Q: What does PET-OMat-S (machine-learned potential) give for Y3ZnIn2 (space group P4/mmm)?
A: The highest zone-centre vibration of the computed cell is 181.2 cm⁻¹.

Q: What does HSE06 give for NiZrO3 (space group R-3)?
A: The highest zone-centre vibration of the computed cell is 672.7 cm⁻¹ and the largest spin moment on one atom is 1.756 μB.